{"compound": "Zn-doped polar orthorhombic Hf0.5Zr0.5O2 (Pca2₁) with Zn on 3.12% of cation sites and charge-compensating vacancies on 1.56% of O sites", "system": "(111) film at +2% biaxial strain, one quasi-random Zr16Hf15ZnO63 cell, single domain, axis 1 the long one and 3 along the polarization as counted from fluorite", "method": "DFT-LDA", "remark": "not checked against measurements", "effective d33 of a film clamped by its substrate, along the film normal [pm/V]": 2.00}
{"compound": "c-BN", "system": "arsenic interstitial, charge +3", "method": "HSE06 (partly with r2SCAN force constants) + T-matrix", "remark": "not checked against measurements; the defect's scattering is probably a little low; a charged defect's resonance can depend on the cell's size", "minimum resonant phonon-scattering frequency, sharp or broad, from the phase shifts δ(ω) [THz]": 8.1}
{"compound": "alpha-quartz GeO2", "system": "substitutional sulfur impurity at the oxygen site, net spin 0 μB at charge +2 and 1 μB at charge +1, in a metastable form at charge +2", "method": "HSE06 hybrid DFT", "remark": "the same atoms are lower as another defect; a lower electronic state was found; such energies were too low in their lab check", "Eem for electron capture at q = +2 (vertical, if radiative) [eV]": 1.33, "vertical hole photoionization energy of the defect in charge state +2 [eV]": 4.26}
{"compound": "single Ti adatom at a close-packed step on vicinal Pt(100)", "method": "transition-state theory on PBEsol with r2SCAN+rVV10's prefactor", "remark": "the same calculation in r2SCAN+rVV10 missed its lab check on barriers; the adatom is metastable, as it's lower once it enters or rearranges the surface; the prefactor is assumed, and may be tenfold off", "step-edge exchange rate per path for adatom descent at 25 °C [s⁻¹]": 54000, "step-edge exchange rate per path for adatom descent at 100 °C [s⁻¹]": 2.1e+06, "step-edge exchange rate per path for adatom descent at 250 °C [s⁻¹]": 1.3e+08, "step-edge exchange rate per path for adatom descent at 400 °C [s⁻¹]": 1.3e+09}
{"compound": "an interstitial O2 molecule in amorphous In-Ga-Zn oxide (In:Ga:Zn = 5:1:3)", "system": "mean over sites beside voids", "method": "HSE06 hybrid DFT", "remark": "a learned potential made the glass; not checked against measurements, and a related check on crystals missed", "effective electron correlation energy (U) [eV]": 0.52}
{"compound": "Si2N2O", "space_group": "Cmc2_1", "system": "sinoite structure, axes c < b < a, in shear on (100) along [001], other stresses relaxed", "method": "r2SCAN meta-GGA", "d(Si–O) of the most stretched bond at shear strain γ = 17.5% [angstrom]": 1.643, "d(Si–O) of the most stretched bond at shear strain γ = 21% [angstrom]": 1.650, "d(Si–O) of the most stretched bond at shear strain γ = 24.5% [angstrom]": 1.659, "d(Si–O) of the most stretched bond at shear strain γ = 28% [angstrom]": 1.670, "d(Si–O) of the most stretched bond at shear strain γ = 31.5% [angstrom]": 1.686, "d(Si–O) of the most stretched bond at shear strain γ = 32.4% [angstrom]": 1.692}
{"compound": "β-Ga2O3(100) slab in vacuum (6 cation layers, bulk space group C2/m)", "system": "indexed on a 12.2 × 3.0 × 5.8 Å cell, 2×1 cell, with 5 H2O taken up on each face per 35 Å² cell", "method": "r2SCAN+rVV10", "remark": "not checked against measurements; some molecules are loosely bound and turn easily; sensitive to the arrangement of H", "absolute electrostatic potential energy difference between the vacuum regions on either side of the slab [eV]": 0.06, "IE shift vs. bare film (from bulk Ev, avg. of both faces) [eV]": -1.60}
{"compound": "Ta5N6 (tantalum nitride)", "space_group": "P6_3/mcm", "system": "H bound to the N vacancy", "method": "r2SCAN meta-GGA", "remark": "not checked against measurements; the real crystal is probably full of vacancies, unlike this ideal one", "log₁₀ cv for 50% H trapping at 100 °C (cv in vacancies per host atom)": -17.6, "log₁₀ cv for 50% H trapping at 400 °C (cv in vacancies per host atom)": -10.0, "log₁₀ cv for 50% H trapping at 800 °C (cv in vacancies per host atom)": -6.5}
{"compound": "cubic Sc2O3", "space_group": "Ia-3", "system": "vacancy of Sc next to interstitial H, charge -2, C1 symmetry, atom: the defect's H, with 1 O as neighbours", "method": "r2SCAN meta-GGA", "largest wavenumber from the one-atom partial Hessian (rest of the lattice frozen) [1/cm]": 3300, "ν̃_E (intermediate-stiffness axis, all other atoms fixed) [1/cm]": 903, "ν̃_E (softest axis, all other atoms fixed) [1/cm]": 687}
{"compound": "one Ne atom on free-standing monolayer 1H-MoS2 with two S vacancies, one in each face and as close as they can be", "method": "rev-vdW-DF2 on r2SCAN+rVV10 geometries", "remark": "r2SCAN+rVV10 missed its lab check on the few such cases measured; bonds of the sheet break open; partly strain, at r2SCAN+rVV10's lattice constant", "transition-state energy ETS for crossing the membrane, relative to the free gas [eV]": 6.68}
{"compound": "hydroxylated monoclinic HfO2(-111), with 2.3 terminal OH, 2.3 bridging OH and 2.3 H2O per nm²", "system": "F atom (bonded to Hf of the surface; accepting an H bond from O) of reacted NF3 (split into FNO (with O from the slab, with no bond to the surface) and 2 × F (on Hf)), coverage 0.76 per nm²", "method": "r2SCAN+rVV10", "remark": "other products may be lower", "length of the F-Hf bond to the substrate [angstrom]": 2.03, "H···A distance as acceptor A in O–H···A [angstrom]": 1.76, "vertical offset Δz from the highest non-H atom of the pre-adsorption surface [angstrom]": -0.4}
{"compound": "(0001) face of wurtzite-structure ZnO after hydroxylation, carrying 5.6 OH bridges per nm²", "system": "surface O atom (bonded to H and Zn, and to Zn of the adsorbate; donating an H bond to O; 0.6 Å above the adsorbate-free surface's top heavy atom) beside intact adsorbed ZnEt2, coverage 0.92 per nm²", "method": "PBEsol ΔSCF on r2SCAN+rVV10 geometries", "remark": "its lab check passed, but had no case like this; the slab has an unscreened polarization field; the slab's own field lowers the top's lines by roughly 0.2 eV against the substrate's; at best metastable, as a reacted form is lower; a bond of the surface opens", "BE(O 1s) relative to E_vac of the surface prior to adsorption (single-line experimental calibration) [eV]": 533.94, "ΔEB(O 1s) relative to the substrate line [eV]": 0.42}